First-principles data

orthorhombic Rb₂FeO₃ (Cmcm) by r2SCAN+U => V/N 19.9 Å³ per atom
cubic HfNi₄Ga₃ (Im-3m) by r²SCAN => V/N 13.0 Å³ per atom
hexagonal CeZn₃Al₆ (P-6m2) by r²SCAN => highest magnetic moment on any atom 0.90 μB, μ_0M_s 0.06 T, magnitude of the spin polarisation of the Fermi-level density of states 31 %
monoclinic PdSO₄ (C2/c) by r2SCAN+U => ΔE_f -1.16 eV per atom
tetragonal AgLuF₄ (I4₁/amd) by r2SCAN+rVV10 => bulk modulus K 104 GPa
tetragonal LaAlCO (P4/nmm) by DD-r2SCANH with spin-orbit coupling => DD-r2SCANH minimum direct gap minus fundamental gap 0.27 eV
Ca2La3Mn3O12 (P1) by r2SCAN+U => highest magnetic moment on any atom 3.14 μB, μ_0M_s 0.48 T, magnitude of the spin polarisation of the Fermi-level density of states 100 %, FM stabilisation energy against the most favourable competing order 13 meV per magnetic atom
tetragonal Gd₂AlGe₂ (P4/mbm) by r²SCAN => highest magnetic moment on any atom 7.13 μB, μ_0M_s 0.00 T, magnitude of the spin polarisation of the Fermi-level density of states 0.0 %, FM stabilisation energy against the most favourable competing order -36.4 meV per magnetic atom
orthorhombic Rb₂AgNbS₄ (Fddd) by r²SCAN => bulk modulus K 18 GPa
tetragonal Cs₂KCrF₅ (I4/mmm) by r2SCAN+U+rVV10 => magnetic moment per atom 0.00 μ_B/atom
rhombohedral ordered Sr₀.₅Ca₀.₅F₂ (R-3m), gap: HSE06, wavelength: 589, thickness: 500 by r2SCAN with independent particles and HSE06's gap, at long wavelengths => static refractive index in the independent-particle approximation 1.46, independent-particle birefringence Δn in the long-wavelength limit 0.002
cubic Li₂AuSb (F-43m) by r2SCAN+rVV10 => rigidity modulus 26 GPa, Young's modulus (Y) 70 GPa
YAlB4 (Cmmm) by r²SCAN => theoretical band-gap energy 0.00 eV
hexagonal KBa (P-6m2) by GGA-PBE => density ρ 2.13 g cm⁻³, cohesive energy E_c 1.28 eV per atom, density of states at the Fermi energy 1.30 per eV per atom
NiMn2F6 (P-31m) by r²SCAN => highest magnetic moment on any atom 4.22 μB, μ_0M_s 0.87 T, FM stabilisation energy against the most favourable competing order -56 meV per magnetic atom
hexagonal WOs₃ (P6₃/mmc) by r²SCAN => rigidity modulus 231 GPa, Young's modulus (Y) 580 GPa